Computed values

formula  space group  theory  result
Y2Si  Pnma  r2SCAN  electric field gradient (EFG) V_zz at silicon nuclei 1.72 ×10²¹ V/m²; asymmetry parameter of the electric field gradient at Si 0.74
La₄Bi₂AsN₂  C2/m, #12  r²SCAN+rVV10  mean Bader basin volume V_Bader of La 25.1 Å3; mean Bader basin volume V_Bader of Bi 52.1 Å3; mean Bader basin volume V_Bader of As 37.7 Å3; mean Bader basin volume V_Bader of N 16.9 Å3
Sc₂Cu₃Zn  P6₃/mmc, #194  r2SCAN  CIELAB lightness 81; CIELAB red-green coordinate a* -5; yellowness (b*) 8; metric chroma C*_ab 10
La₂PtTe  R3̄m, #166  r²SCAN+rVV10  Te 5s electron count per atom (filled states) 1.6; band center ε_5s − E_F of occupied Te states -11.50 eV; Te 5p electron count per atom (filled states) 4.5; band center ε_5p − E_F of occupied Te states -3.14 eV
KCaMoF₆  P3̄1c, #163  r²SCAN+U  magnetisation μ_0M 0.22 T
Cu₂NpCl₆  P2₁/c, #14  r²SCAN+rVV10 shifted to the HSE06 gap  calculated onset energy in excess of the band gap E_g 0.00 eV; energy at which direct absorption first reaches 10 per micrometre 2.40 eV; direct absorption coefficient at 589 nm 0.00 per μm; ideal solar cell efficiency η (thickness L = 0.5 μm, direct absorption) 17.1 %
Ba2Zn3  Cmce  r2SCAN  volume 28.2 A^3/atom
Sc5HfPd4  P4/mmm  r2SCAN  CIELAB lightness 75; CIELAB red-green coordinate a* 8; yellowness (b*) 15; metric chroma C*_ab 17